Computed values

crystal, theory, remark, sheet concentration Ns [10¹²/cm²], averaged barrier height φ_avg [eV], smallest buckling of any nitride plane [Å], 2DEG depth [Å], subband splitting ΔE [eV]
eight-monolayer aluminum nitride barrier between NbN and −2.4%-strained GaN with indium in channel plane 4, PBE, planes in order from the GaN, 21.5, 1.84, 0.61, 8.18, 1.19